Crystal  Symmetry  System  observed  Method  Result
ε-Fe2N-type divanadium carbide  -  -  V2C (phase not stated): formation enthalpy = -0.504 eV/atom (298 K)  PET-OMAD-S (machine-learned potential)  ΔHf -0.55 eV atom⁻¹
tetragonal CsCaAs  P4/nmm  -  -  optB88-vdW  ΔHf -1.00 eV atom⁻¹
trigonal Zr₂SnS₂Se₄  P3m1  -  -  r2SCAN+D3(BJ)  hole effective mass (harmonic mean over directions) 0.299 m₀
trigonal CaPbSO₆  P312  -  -  PET-MAD-S 1.6 (machine-learned potential)  lowest ω_opt(Γ) (< 0 if imaginary) 88.57 cm^-1
orthorhombic AgTlSTe  I2₁2₁2₁  -  -  GGA-PBEsol  arithmetic mean of the Voigt and Reuss shear moduli 12.37 GPa; modulus of elasticity (Hill average) 34.06 GPa; Poisson's ratio from the Hill-averaged bulk and shear moduli 0.377; polycrystalline longitudinal sound velocity 3.047 km s⁻¹; transverse acoustic velocity vT in polycrystalline form 1.356 km s⁻¹; Debye temperature from elastic constants 148.1 K
trigonal Cd₃Hg₃Se₅Te  P3m1  -  -  N12  bulk modulus B0 45 GPa
orthorhombic SnGe₂Si₂  Imm2  -  -  PET-MAD-S 1.6 (machine-learned potential)  atomic volume 24.0 Å³ per atom
orthorhombic B₃AlP₃As  Amm2  at 1.5 GPa  -  HSE  computed energy band gap 0.45 eV